DFT results

- orthorhombic CaAgBi (Cmc2_1), point defect Pt_Ag, 1 in 8: DFT-LDA (remark: doubtful: it includes the strain energy of another functional's geometry) substitution energy E_sub -0.40 eV
- Ag4CuIn (P4/mmm), Pd substituting for Ag (13-fold site), 1 in 16: DFT (r2SCAN) substitution energy E_sub -0.46 eV
- hexagonal Ga2S3, point defect I_S (site 3 of 3), 1 in 18: mBEEF (remark: doubtful: it includes the strain energy of another functional's geometry) substitution energy E_sub 1.95 eV
- tetragonal In5GaP4As2 (P-4m2), point defect Sb_P (next to 4 In), 1 in 8: DFT (r2SCAN) substitution energy E_sub 0.61 eV
- hexagonal Mn2Ge (P6_3/mmc), point defect Ni_Ge, 1 in 12: r2SCAN+rVV10 substitution energy E_sub 0.43 eV
- monoclinic Ga2Al4P5As (Cm), point defect Sn_Al (site 3 of 4), 1 in 12: DFT (PBEsol) (remark: doubtful) substitution energy E_sub 1.85 eV
- trigonal Ca3Pt2In3 (P31m), point defect Pd_Pt, 1 in 6: DFT-LDA (remark: doubtful: it includes the strain energy of another functional's geometry) substitution energy E_sub 0.34 eV
- hexagonal Ca2Pd3Sb (P6_3/mmc), point defect In_Sb, 1 in 6: hybrid DFT (HSE06) (remark: doubtful: it includes the strain energy of another functional's geometry) substitution energy E_sub 0.61 eV
- rhombohedral NiCu2Al2 (R3m), point defect In_Al (next to 6 Al and 6 Cu), 1 in 14: r2SCAN-L (remark: doubtful: it includes the strain energy of another functional's geometry) substitution energy E_sub 1.26 eV
- Sc4RhPdGa2 (R-3m), Y substituting for Sc (next to 4 Ga, 3 Pd and 1 Rh), 1 in 16: PET-OMAD-S (machine-learned potential) substitution energy E_sub 0.30 eV
- Ta3Sn (Pm-3n), Al substituting for Sn, 1 in 16: hybrid DFT (HSE06) substitution energy E_sub -0.05 eV
- cubic Fe3Ga (Pm-3n), point defect Mn_Fe, 1 in 24: PET-OMat-S (machine-learned potential) substitution energy E_sub 0.21 eV
- trigonal Pd2TlSe3 (P-3m1), point defect Co_Pd (6-fold site), 1 in 12: PET-OMat-S (machine-learned potential) substitution energy E_sub 0.27 eV
- tetragonal LaPtBN (P4/nmm), point defect Zr_La, 1 in 8: hybrid DFT (HSE06) substitution energy E_sub 1.23 eV
- hexagonal ZrNbAlC (P6_3mc), point defect Ta_Nb, 1 in 8: DFT (PBEsol) substitution energy E_sub -0.04 eV
- trigonal Mg2Pd4In3 (P-3m1), point defect Ni_Pd (14-fold site), 1 in 16: DFT (PBEsol) substitution energy E_sub 0.86 eV
- tetragonal NiRh2S4 (I4_1/amd), point defect P_S, 1 in 16: r2SCAN+rVV10 (remark: doubtful: it includes the strain energy of another functional's geometry) substitution energy E_sub 0.48 eV
- 2H-NbSe2, point defect Mg_Nb, 1 in 8: HSE06+D3(BJ) substitution energy E_sub 1.86 eV
- HfIn2 (P4/mmm), Sn substituting for In, 1 in 16: r2SCAN+D3(BJ)-ATM+SOC (remark: doubtful: it includes the strain energy of another functional's geometry) substitution energy E_sub -0.29 eV
- C15 NbCo2 (Fd-3m), point defect Ru_Co, 1 in 16: rMS-RPBEl substitution energy E_sub 0.11 eV
- Mg2TaPd9 (P4/mmm), In substituting for Mg, 1 in 8: hybrid DFT (HSE06) substitution energy E_sub -0.21 eV
- tetragonal CuHg2GaTe4 (I-42m), point defect Sb_Te, 1 in 16: DFT-LDA (remark: doubtful: it includes the strain energy of another functional's geometry) substitution energy E_sub 0.64 eV
- ZnTa2O6 (P42/mnm), Ir substituting for Zn, 1 in 4: DFT (r2SCAN) (remark: doubtful) substitution energy E_sub 4.12 eV
- L12 TiPd3 (Pm-3m), Sc substituting for Ti, 1 in 8: MS-PBEl (remark: doubtful: it includes the strain energy of another functional's geometry) substitution energy E_sub -1.10 eV